{"formula": "Na5Ce3O8", "sg": "R-3m, no. 166", "xc": "r2SCAN+U", "magnetisation [T]": 0.050, "spin polarisation at Fermi level [%]": 100}
{"formula": "V2Ru3Ge", "sg": "Cmmm, no. 65", "xc": "DFT-r2SCAN", "electrons per atom (filled shells, V 3d)": 3.7, "band centre from the Fermi level (filled shells, V 3d) [eV]": -2.64, "electrons per atom (filled shells, Ru 4d)": 7.4, "band centre from the Fermi level (filled shells, Ru 4d) [eV]": -3.40, "electrons per atom (filled shells, Ge 4s)": 1.3, "band centre from the Fermi level (filled shells, Ge 4s) [eV]": -10.38}
{"formula": "Tb5Sb3", "sg": "P6_3/mcm, no. 193", "xc": "r2SCAN+rVV10", "states at the Fermi level [per eV per atom]": 0.68}
{"formula": "Li2MnSiSe4", "sg": "Pmn2_1, no. 31", "xc": "DFT-r2SCAN", "energy above hull [meV/atom]": 0.0, "cohesive energy [eV/atom]": 3.65, "density [g/cm³]": 3.67}
{"formula": "Y3Fe7B2", "sg": "R-3m, no. 166", "xc": "DFT-r2SCAN", "nearest neighbours (Fe–B) [Å]": 2.11, "nearest neighbours (Fe–Fe) [Å]": 2.56, "nearest neighbours (Y–Fe) [Å]": 3.00}
{"formula": "MnCo2Pt8", "sg": "C2/m, no. 12", "xc": "r2SCAN + spin-orbit coupling", "magnetic anisotropy constant [MJ/m³]": 2.16, "magnetic anisotropy energy [meV per magnetic atom]": 0.72, "magnetic anisotropy field [T]": 7.0, "magnetic hardness parameter": 2.13, "bound on the energy product [kJ/m³]": 119, "spin magnetisation [T]": 0.77}
{"formula": "NpBr4F", "sg": "I4/m, no. 87", "xc": "r2SCAN+rVV10", "mean Bader basin volume (Np) [Å³]": 17.8, "mean Bader basin volume (Br) [Å³]": 38.8, "mean Bader basin volume (F) [Å³]": 16.1}
{"formula": "LaSc2Cu4Al", "sg": "R-3m, no. 166", "xc": "DFT-r2SCAN", "unscreened plasma energy of free electrons [eV]": 2.63, "least unscreened plasma energy over polarisations [eV]": 2.45, "lowest plasmon [eV]": 12.78, "plasmonic quality −ε1/ε2 at 633 nm": 0.81, "sunlight absorbed by an opaque piece [%]": 39, "daylight through a 10 nm film [%]": 41}